InAlP2 (P-4m2) with Cd on 12.5% of the Al sites (1.4×10²¹ cm⁻³), ordered alloy, periodic array of neutral dopants, at the undoped r2SCAN lattice, no spin-orbit coupling; DFT (r2SCAN) (remark: not checked against measurements); calculated energy gap of the pure host crystal: 1.919 eV
heavily oxygen-doped silicon (Fd-3m, 3.12% of sites substituted, 1.5×10²¹ cm⁻³), host at its undoped r2SCAN lattice constants, regularly spaced neutral dopants with local mm2 symmetry, without spin-orbit effects; HSE06 on r2SCAN geometries (remark: not checked against measurements); calculated energy gap of the pure host crystal: 1.142 eV
ZnTe (F-43m) with Li on 6.25% of the Zn sites (1.1×10²¹ cm⁻³), periodic array of neutral dopants, at the undoped r2SCAN+rVV10 lattice, no spin-orbit coupling; LAK on r2SCAN geometries (remark: not checked against measurements); calculated energy gap of the pure host crystal: 2.134 eV
AlN (space group P63mc) with 1.39% Se occupancy of the N sites (6.7×10²⁰ Se atoms per cm³), neutral dopants in periodic images, cell of undoped host at r2SCAN, Cs, no SOC; DFT (r2SCAN) (remark: not checked against measurements); calculated energy gap of the pure host crystal: 4.882 eV